Calculated properties

We ran TASK on r²SCAN geometries on I_S-doped cubic ZnS (F-43m) at 3.12% S-site occupancy (8.0×10^20 cm^-3) (periodic neutral impurities, r2SCAN lattice of the undoped host, spin-orbit coupling neglected) (remark: the same calculation in HSE06 missed its lab check) and found that its computed change in E_g with doping (host-like valence edge to host-like conduction edge) is -0.105 eV.
When GaAs (F-43m) with Sc on 1.56% of the Ga sites (3.4×10²⁰ cm⁻³) (periodic array of neutral dopants, at the undoped r2SCAN lattice, no spin-orbit coupling) is calculated with r2SCAN meta-GGA (remark: the same calculation in HSE06 missed its lab check), the computed change in E_g with doping (host-like valence edge to host-like conduction edge) is 0.062 eV.
We ran r2SCAN meta-GGA on InGaZnO4 (R3m) with V on 11.1% of the Zn sites (1.4×10²¹ cm⁻³) (crystal with Ga and Zn in separate layers, periodic array of neutral dopants, at the undoped r2SCAN lattice, no spin-orbit coupling) (remark: the same calculation in HSE06 missed its lab check) and found that its computed change in E_g with doping (host-like valence edge to host-like conduction edge) is 0.187 eV.
We ran TASK on r²SCAN geometries on anatase TiO₂ (I41/amd) with Zr at 3.12% of the Ti positions and a dopant density of 9.1 × 10²⁰ /cm³ (periodic neutral impurities, r2SCAN lattice of the undoped host, spin-orbit coupling neglected) (remark: the same calculation in HSE06 missed its lab check) and found that its computed change in E_g with doping (host-like valence edge to host-like conduction edge) is 0.037 eV.
We ran TASK on r²SCAN+rVV10 geometries on substitutionally doped 2H-MoTe₂ (P63/mmc, S on Te, site fraction 6.25%, N_S = 1.6×10²¹ cm⁻³) (bulk layered compound, periodic impurities in the neutral charge state, lattice vectors from r2SCAN+rVV10 before doping, SOC off) (remark: the same calculation in HSE06 missed its lab check; other states lie between the host-like edges) and found that its computed change in E_g with doping (host-like valence edge to host-like conduction edge) is 0.003 eV.
When InAs (F-43m) with Ca on 6.25% of the In sites (1.1×10²¹ cm⁻³) (periodic array of neutral dopants, at the undoped r2SCAN+rVV10 lattice, no spin-orbit coupling) is calculated with HSE06 on r²SCAN geometries (remark: this method missed its lab check), the computed change in E_g with doping (host-like valence edge to host-like conduction edge) is 0.233 eV.
We ran LAK on r²SCAN+rVV10 geometries on HfS₂ (P-3m1) with 5.56% Cl substitution for S (1.7×10²¹ cm⁻³) (bulk layered compound, periodic impurities in the neutral charge state, lattice vectors from r2SCAN+rVV10 before doping, SOC off) (remark: the same calculation in HSE06 missed its lab check) and found that its computed change in E_g with doping (host-like valence edge to host-like conduction edge) is 0.122 eV.
When BP (F-43m) at 6.25% Be occupancy of the B site (2.7×10²¹ Be atoms per cm³) (periodic neutral impurities, r2SCAN lattice of the undoped host, spin-orbit coupling neglected) is calculated with HSE06 on r²SCAN geometries (remark: this method missed its lab check), the computed change in E_g with doping (host-like valence edge to host-like conduction edge) is -0.186 eV.
We ran HSE06 on r²SCAN geometries on wurtzite CdSe (P63mc) with Cl on 2.78% of the Se sites (4.9×10²⁰ cm⁻³) (periodic array of neutral dopants, at the undoped r2SCAN+rVV10 lattice, no spin-orbit coupling) (remark: this method missed its lab check) and found that its computed change in E_g with doping (host-like valence edge to host-like conduction edge) is -0.068 eV.
We ran TASK on r²SCAN geometries on Si3Ge (P-4m2) with Bi on 0.521% of the Si sites (1.9×10²⁰ cm⁻³) (ordered alloy, periodic array of neutral dopants, site beside 2 Si and 2 Ge, at the undoped r2SCAN lattice, site symmetry mm2, no spin-orbit coupling) (remark: the same calculation in HSE06 missed its lab check; another form is close in energy, and other methods may prefer it) and found that its computed change in E_g with doping (host-like valence edge to host-like conduction edge) is -0.017 eV.
When diamond-cubic Si (Fd-3m) with 3.12% of its atoms replaced by O (1.5×10²¹ cm⁻³) (periodically repeated neutral impurities of C_2v symmetry, r2SCAN lattice of the pure host, spin-orbit coupling not included) is calculated with HSE06 on r²SCAN geometries (remark: not checked against measurements; the host is distorted throughout the cell; other states lie between the host-like edges), the computed change in E_g with doping (host-like valence edge to host-like conduction edge) is 0.173 eV and the computed energy gap between the highest occupied and lowest unoccupied bands of the doped cell on the k-point mesh is 0.705 eV.
When InAlP2 (P-4m2) with Cd on 3.12% of the In sites (3.4×10²⁰ cm⁻³) (ordered alloy, periodic array of neutral dopants, at the undoped r2SCAN lattice, no spin-orbit coupling) is calculated with TASK on r²SCAN geometries (remark: the same calculation in HSE06 missed its lab check; the band edge that is followed isn't the host's outermost in this method), the computed change in E_g with doping (host-like valence edge to host-like conduction edge) is -0.045 eV.
We ran TASK on r²SCAN geometries on GaSb (F-43m) at 6.25% Mg occupancy of the Ga site (1.1×10²¹ Mg atoms per cm³) (periodic impurity array (q = 0), undoped r2SCAN+rVV10 latt. params., w/o SOC) (remark: the same calculation in HSE06 missed its lab check) and found that its computed change in E_g with doping (host-like valence edge to host-like conduction edge) is 0.094 eV.
We ran HSE06 on r²SCAN geometries on AlN (P63mc) at a doping level of 1.3×10²¹ cm⁻³ (2.78% substitution of Al by Y) (periodic neutral impurities, r2SCAN lattice of the undoped host, spin-orbit coupling neglected) (remark: this method missed its lab check; other states lie between the host-like edges) and found that its computed change in E_g with doping (host-like valence edge to host-like conduction edge) is 0.006 eV.
When ZnSe (space group F-43m) doped with 6.9×10²⁰ cm⁻³ Na occupying 3.12% of the Zn sublattice (periodic neutral impurities, r2SCAN lattice of the undoped host, spin-orbit coupling neglected) is calculated with LAK on r²SCAN geometries (remark: the same calculation in HSE06 missed its lab check), the computed change in E_g with doping (host-like valence edge to host-like conduction edge) is 0.023 eV.
We ran r2SCAN meta-GGA on Sn-substituted InAlP₂ (P-4m2, 6.25% of In atoms replaced, dopant density 6.8×10²⁰ cm⁻³) (non-SOC calculation, ordered alloy host at its undoped r2SCAN lattice constants, periodic neutral impurity array) (remark: not checked against measurements; its carriers are neither clearly free nor bound) and found that its computed change in E_g with doping (host-like valence edge to host-like conduction edge) is -0.032 eV.